First-principles data

Calculations on neutral N at an interstitial site in hexagonal pentatantalum trisilicide (in the tantalum-rich limit, using a cell of 32 atoms) with PET-OMat-S (machine-learned potential) yield a formation energy E_f of -2.79 eV.

With TPSS, we obtain for a neutral vacancy on the O sublattice in sinoite (disilicon dinitride oxide) (40-atom supercell, referenced to the pure elements) (remark: doubtful: it includes the strain energy of another functional's geometry) a formation energy E_f of 5.65 eV.

With SevenNet-l3i5 (machine-learned potential), we obtain for a neutral vacancy on the Ga sublattice (site 2 of 2) in In3Ga2AlN6 (Cm) (36-atom supercell, referenced to the pure elements) a formation energy E_f of 7.00 eV.

Calculations on a neutral Ru-on-Ti antisite in TiNbRu4Al2 (R-3m) (32-atom cell, from the pure elements) with MACE-MPA-0 (machine-learned potential) yield a formation energy E_f of 2.71 eV.

With PET-OMat-S (machine-learned potential), we obtain for a neutral vacancy on the Sr sublattice in Sr4Bi3 (I-43d) (in the bismuth-rich limit, using a cell of 28 atoms) a formation energy E_f of 1.40 eV.

With DFT (PBE), we obtain for a neutral vacancy on the Ge sublattice (site 3 of 7) in Ge7S2SeTe4 (Cm) (42-atom supercell, referenced to the pure elements) a formation energy E_f of 0.73 eV.

With DFT (r2SCAN), we obtain for neutral Al on the Sc site in Sc3AlN4 (P-43m) (32-atom supercell, referenced to the pure elements) a formation energy E_f of 0.74 eV.

Calculations on a neutral Ta interstitial in LaYTa2O8 (P2) (24-atom cell, from the pure elements) with DFT (PBE) (remark: doubtful: it includes the strain energy of another functional's geometry) yield a formation energy E_f of 5.33 eV.